[HISS] Sn4Rh (P3_121, No. 152), external pressure of 1 GPa: calculated electronic band gap = 0.0 eV
[r2SCAN meta-GGA] Mg4ZnCdO6 (C2), +2% uniaxial strain along [010]: calculated electronic band gap = 2.7 eV
[r2SCAN+rVV10] magnesium oxide (MgO): calculated electronic band gap = 5.3 eV; vs expt.: band gap 7.7 eV (rock salt)
[HSE06+D3] C2H5O3Re (P21/c), at 4.5 GPa: calculated electronic band gap = 4.8 eV